First-principles data

formula, space group, case, functional, remark, result
(CuₓIn₁₋ₓ)₂O (x = 0.75), "Pn3̄m, no. 224", random mixed crystal, HSE06, "The cell didn't keep the structure that is given, since its atoms moved up to 1.4 Å from their sites, so its values are those of a distorted form", calculated band gap 0.43 eV
trigonal Sr₃Cr₂MoO₉ (strontium chromium molybdenum oxide), "P3̄m1, no. 164", "(101̄1) facet, outermost layer CrO₂, subsurface SrO and MoO₂, from the bulk band edges", HSE06, -, electron affinity 3.21 eV
monoclinic LuY₃O₆ (lutetium yttrium oxide), "C2, no. 5", lutetium self-interstitial (Luᵢ), HSE06, -, transition level above valence band (+3/+2) 4.01 eV; transition level below conduction band (+3/+2) 1.59 eV; transition level above valence band (+2/0) 4.51 eV; transition level below conduction band (+2/0) 1.08 eV
monoclinic HfO₂, -, barium–lanthanum complex (Ba_Hf–La_Hf), r2SCAN, -, binding energy (positive if they attract) (Ba_Hf(-2) + La_Hf(-1) → Ba_Hf–La_Hf(-3)) -0.08 eV